Computed values

Q: What does DFT-HSE06 give for Ca4As2Te (Fd-3m)?
A: The theoretical smallest direct band-gap energy Eg,dir is 2.08 eV, the theoretical band gap including spin-orbit coupling is 2.03 eV and the theoretical lowest direct bandgap including spin-orbit interaction is 2.03 eV.

Q: What does r2SCAN shifted to the HSE06 gap give for LiPtF5 (C2/c)?
A: The theoretical absorption edge offset above Eg is 0.80 eV, the absorption threshold for vertical transitions at α = 10 μm⁻¹ is 3.63 eV, the α_direct at λ = 589 nm is 0.00 per μm and the maximum theoretical PV efficiency for a 0.5-micrometer-thick absorber (direct absorption only) is 3.1 %.

Task: estimate the r2SCAN + spin-orbit coupling result for Ba2P2O7 (P1).
Answer: spin splitting of the valence band 0.00 meV and spin-splitting energy ΔE (CB) 0.00 meV

Q: What does DFT-r2SCAN give for the manganese palladium copper antimonide Mn2PdCuSb2 (No. 160)?
A: The DOS at the Fermi level (SOC included) is 0.19 per eV per atom.

Q: What does DFT-r2SCAN give for intermetallic LaRhIrGa2 (No. 119)?
A: The optical reflectivity R at 450 nm is 49 %, the optical reflectivity R at 550 nm is 53 %, the optical reflectivity R at 633 nm is 54 % and the optical reflectivity R at 650 nm is 54 %.

Task: estimate the r2SCAN+rVV10 shifted to the HSE06 gap result for the rubidium gold arsenide Rb3Au3As2 (No. 166).
Answer: long-wavelength refractive index 2.81, high-frequency dielectric constant ε∞ 7.88, 589 nm refractive index 3.53, Δn (long-wavelength limit) 0.175, birefringence (λ = 589 nm) 0.580 and absorption threshold for vertical transitions at α = 1 μm⁻¹ 1.91 eV

Q: What does DFT-r2SCAN give for fcc Li?
A: The ε1 at 633 nm is -11 and the ε″(633 nm) is 0.63.

Task: estimate the DFT-HSE06 result for the potassium promethium plutonium telluride K2PmPuTe4 (No. 10) (remark: 4f levels left out).
Answer: theoretical smallest direct band-gap energy Eg,dir 1.84 eV

Task: estimate the DFT-HSE06 result for the radium tin bromide RaSn3Br8 (No. 166).
Answer: theoretical energy gap 2.7 eV

Q: What does r2SCAN+rVV10 shifted to the HSE06 gap give for the radium vanadium selenide RaVSe3 (No. 36)?
A: The refractive index along the a axis at 589 nm is 3.02, the index of refraction for b-polarized light (589 nm) is 3.10 and the n (E ∥ c, λ = 589 nm) is 2.86.

Q: What does r2SCAN shifted to the HSE06 gap give for KNaY2F8 (Pmmm)?
A: The refractive index along the a axis at 589 nm is 1.47, the index of refraction for b-polarized light (589 nm) is 1.46 and the n (E ∥ c, λ = 589 nm) is 1.47.

Q: What does r2SCAN + spin-orbit coupling give for Li4TeO5 (No. 2)?
A: The spin splitting of the valence band is 0.00 meV, the valence-band spin-splitting constant is 0.00 eV Å, the spin-splitting energy ΔE (CB) is 0.00 meV and the spin-splitting parameter α of the conduction band is 0.00 eV Å.

Task: estimate the DFT-HSE06 result for Fr3Pt2O4 (Cmcm).
Answer: theoretical energy gap 1.0 eV

Task: estimate the DFT-r2SCAN result for Ni3As (Cmcm).
Answer: formation enthalpy -0.2 eV/atom

Q: What does r2SCAN+rVV10 give for Ge8Se7S (No. 2)?
A: The mean Ge Bader volume is 19.8 Å³, the mean Se Bader volume is 27.3 Å³ and the mean S Bader volume is 24.8 Å³.

Task: estimate the DFT-r2SCAN result for the nickel tin germanide Ni12SnGe3 (No. 123).
Answer: compression modulus 207 GPa